When the reaction O-H* + HfCp(OMe)3 → O-Hf(C5H5)(OMe)2* + MeOH (HfCp(OMe)3 = (cyclopentadienyl)trimethoxohafnium) at a full inhibitor layer of aniline (bound by aniline + OH* → C6H6N* + H2O; 4.2 per nm²), less one molecule per cell, on amorphous HfO2 with 6.7 OH per 100 Å² of surface (cell footprint 1.19 nm², gas pressure set to 10 Pa) is calculated with transition-state theory on rev-vdW-DF2//r²SCAN+rVV10 (remark: not checked against measurements; from a constrained structure, not a true saddle; one patch of a glass that a learned potential made; the top may be a constrained point on the way into the layer; with estimated vibrations), the log10 of the surface reaction rate constant relative to the adsorbed state, k in s⁻¹, T = 250 °C is 1.7, the log10(k_rev/s⁻¹) at 250 °C is 6.3 and the log10 of the reactive sticking coefficient at 250 °C is -9.9.
When the reaction Hf(NMe2)4 → C8H23HfN4* + H* (by C-H scission; Hf(NMe2)4 = tetrakis(dimethylamido)hafnium) at a full inhibitor layer of hexanethiol (bound by HexSH → C6H13S* + ½ H2; 6.1 per nm²) on bare W(110) slab (cell footprint 1.48 nm², gas pressure set to 10 Pa) is calculated with transition-state theory on optB88-vdW//r²SCAN+rVV10 (remark: not checked against measurements; from a constrained structure, not a true saddle; the inhibitors move aside, over an unknown barrier; with estimated vibrations), the log10 of the surface reaction rate constant relative to the adsorbed state, k in s⁻¹, T = 250 °C is -99.3.
When the reaction [C6H5O]* + HfCl4 → Cl* + [C6H5O]HfCl3 at a full inhibitor layer of phenol (bound by phenol + OH* → C6H5O* + H2O; 4.1 per nm²), less one molecule per cell, on amorphous SiO2 with 4.1 OH per 100 Å² of surface (cell footprint 1.45 nm², gas pressure set to 10 Pa) is calculated with transition-state theory on optB88-vdW//r²SCAN+rVV10 (remark: not checked against measurements; an unconfirmed saddle; one patch of a glass that a learned potential made; the slab has a lower form; with estimated vibrations), the log10 of the surface reaction rate constant relative to the adsorbed state, k in s⁻¹, T = 250 °C is -0.9.
We ran transition-state theory on r²SCAN+rVV10 on the reaction [C4H9S]* + RuCpEt(CO)2 → [C4H9S]Ru(C5H5)Et(CO)* + CO (RuCpEt(CO)2 = dicarbonyl(cyclopentadienyl)(ethyl)ruthenium) at a full inhibitor layer of butanethiol (bound by BuSH → C4H9S* + ½ H2; 5.7 per nm²), less one molecule per cell, on bare Ru(0001) slab (cell footprint 1.57 nm², gas pressure set to 10 Pa) (remark: not checked against measurements; from a constrained structure, not a true saddle; with estimated vibrations) and found that its log10 of the surface reaction rate constant relative to the adsorbed state, k in s⁻¹, T = 250 °C is -13.6.
We ran transition-state theory on rev-vdW-DF2//r²SCAN+rVV10 on the reaction Mo(CO)6 → Mo(CO)5* + CO* at a full inhibitor layer of butanal (bound by butanal → C4H7O* + ½ H2; 5.6 per nm²), less one molecule per cell, on bare TiN(100) (1.78 nm² cell, gas at 10 Pa) (remark: not checked against measurements; other bonds change too; the inhibitors move aside, over an unknown barrier; with estimated vibrations) and found that its log10 of the surface reaction rate constant relative to the adsorbed state, k in s⁻¹, T = 250 °C is -6.9.
We ran transition-state theory on optB88-vdW//r²SCAN+rVV10 on the reaction HfCl4 → HfCl3* + Cl* at a full inhibitor layer of butanethiol (bound by BuSH → C4H9S* + ½ H2; 5.9 per nm²) on bare Cu(100) slab (cell footprint 1.01 nm², gas pressure set to 10 Pa) (remark: not checked against measurements; an inhibitor lifts off the surface, over an unknown barrier; includes a rearrangement of the surface; the inhibitors move aside, over an unknown barrier; with estimated vibrations) and found that its log10 of the surface reaction rate constant relative to the adsorbed state, k in s⁻¹, T = 250 °C is -4.1.
When the reaction C6H15Si* + H2 → C6H16Si + H* at a full inhibitor layer of butyl(dimethylamino)dimethylsilane (bound by SiMe2(nBu)(NMe2) + H* → SiC6H15* + C2H7N; 2.7 per nm²) on amorphous Al2O3 with 7.2 OH per 100 Å² of surface (cell footprint 1.11 nm², gas pressure set to 10 Pa) is calculated with transition-state theory on HSE06-D3(BJ)//r²SCAN+rVV10 (remark: r2SCAN+rVV10 missed its lab check on layers' densities and losses; one patch of a glass that a learned potential made; the slab has a lower form; with estimated vibrations), the log10 of the surface reaction rate constant relative to the adsorbed state, k in s⁻¹, T = 250 °C is -10.0.